Calculated properties

Zr$_{4}$Ga$_{2}$CN (P$\bar{3}$m1, No. 164) was studied in DFT-r2SCAN, where its mean Bader atomic volume of zirconium equals 14.1 Å^3, its mean Bader atomic volume of gallium equals 24.5 Å^3, its mean Bader atomic volume of carbon equals 14.4 Å^3 and its mean Bader atomic volume of nitrogen equals 12.7 Å^3.
Fe$_{2}$Co$_{2}$Pt$_{3}$ (Cmmm, No. 65) was studied in DFT-r2SCAN, where its mean Bader atomic volume of iron equals 10.3 Å^3, its mean Bader atomic volume of cobalt equals 10.1 Å^3 and its mean Bader atomic volume of platinum equals 17.5 Å^3.
C22H16O2 (Pc) was studied in r²SCAN+rVV10, where its mean Bader atomic volume of carbon equals 10.6 Å^3, its mean Bader atomic volume of hydrogen equals 6.6 Å^3 and its mean Bader atomic volume of oxygen equals 15.7 Å^3.
Ni5PdPt6 (Immm) was studied in DFT-r2SCAN, where its mean Bader atomic volume of nickel equals 9.9 Å^3, its mean Bader atomic volume of palladium equals 13.8 Å^3 and its mean Bader atomic volume of platinum equals 16.4 Å^3.
Within DFT-r2SCAN, Ta$_{3}$Mo$_{2}$Au (P4/mmm, No. 123) is found to have a mean Bader atomic volume of tantalum of 15.2 Å^3, a mean Bader atomic volume of molybdenum of 17.6 Å^3 and a mean Bader atomic volume of gold of 21.3 Å^3.
Within r²SCAN+rVV10, C$_{14}$H$_{16}$N$_{2}$O (P$\bar{1}$, No. 2) is found to have a mean Bader atomic volume of carbon of 9.6 Å^3, a mean Bader atomic volume of hydrogen of 6.1 Å^3, a mean Bader atomic volume of oxygen of 18.2 Å^3 and a mean Bader atomic volume of nitrogen of 14.7 Å^3.
Within r²SCAN+rVV10, Hf$_{2}$Te$_{3}$ (P$\bar{1}$, No. 2) is found to have a mean Bader atomic volume of hafnium of 15.7 Å^3 and a mean Bader atomic volume of tellurium of 35.4 Å^3.
β-CuI (P6$_{3}$mc, No. 186) was studied in r²SCAN+rVV10, where its mean Bader atomic volume of copper equals 16.4 Å^3 and its mean Bader atomic volume of iodine equals 37.1 Å^3.
Within r²SCAN+rVV10, C$_{14}$H$_{12}$Br$_{2}$N$_{8}$O$_{4}$Pd (P$\bar{1}$, No. 2) is found to have a mean Bader atomic volume of palladium of 17.2 Å^3, a mean Bader atomic volume of carbon of 7.4 Å^3, a mean Bader atomic volume of oxygen of 18.4 Å^3, a mean Bader atomic volume of nitrogen of 12.8 Å^3, a mean Bader atomic volume of hydrogen of 5.4 Å^3 and a mean Bader atomic volume of bromine of 38.7 Å^3.
NbVAs (Pnma) was studied in DFT-r2SCAN, where its mean Bader atomic volume of niobium equals 15.3 Å^3, its mean Bader atomic volume of vanadium equals 11.3 Å^3 and its mean Bader atomic volume of arsenic equals 18.9 Å^3.
Ba3YSb2O9 (P-3m1) was studied in DFT-r2SCAN, where its mean Bader atomic volume of barium equals 22.9 Å^3, its mean Bader atomic volume of yttrium equals 11.8 Å^3, its mean Bader atomic volume of antimony equals 10.2 Å^3 and its mean Bader atomic volume of oxygen equals 14.0 Å^3.
Within DFT-r2SCAN, Hf$_{5}$CuSn$_{3}$ (P6$_{3}$/mcm, No. 193) is found to have a mean Bader atomic volume of hafnium of 16.4 Å^3, a mean Bader atomic volume of copper of 18.0 Å^3 and a mean Bader atomic volume of tin of 27.7 Å^3.